compound, space group, system, method, remark, result
MnFePtCo, Imm2, "-3.6% uniaxial strain along [100], other dimensions held", HSE06, doubtful: it relaxed to a cell whose proportions differ from the given one's by over 8%, computed band gap 0.00 eV
Ag2TcF6, "P-3m1, No. 164", -, r²SCAN, -, formation energy -1.69 eV per atom
PtPbH6, R-3m, -, TASK, -, electron effective mass 0.38 electron masses
MoCr4Al, F-43m, -0.75% uniaxial strain along [110], MS1, -, volume 12.5 Å³ per atom
PbRuO3, "P21/m, No. 11", -, HSE06, -, mean distance from the Pb site to its 8 nearest neighbours 2.710 Å
WNiRu, "Cmmm, No. 65", -, r²SCAN, -, density 14.26 g/cm³; mean distance to the nearest neighbour 2.610 Å; lattice constant a 3.758 Å; lattice constant b 11.39 Å; lattice constant c 3.742 Å; mean distance from the Ru site to its 13 nearest neighbours 2.754 Å
Cs2RbNbOF5, I4mm, -1% biaxial strain in the (100) plane, r²SCAN, -, "density of states within about 0.2 eV of the Fermi level 0.551 states/eV per atom; energy relative to the unstrained cell 1.014 meV/atom; mean in-plane stress, positive in tension -0.592 GPa"
MoNb2WSe8, "Pmm2, No. 25", -, HSE06+D3(BJ), -, computed band gap 0.00 eV
Hf3Fe, "P4/mmm, No. 123", -, MACE-MPA-0 (machine-learned potential), -, lowest optical phonon at the zone centre (negative if imaginary) 68.56 cm⁻¹
CoNiV2P4, "P-3m1, No. 164", -, PBEsol, -, density of states within about 0.2 eV of the Fermi level 0.520 states/eV per atom
BaAg2SiS3Se, P21, -, rSCAN, doubtful: it includes the strain energy of another functional's geometry, formation energy -1.02 eV per atom
Ti3WO8, "Immm, No. 71", -, r²SCAN, -, formation energy -2.98 eV per atom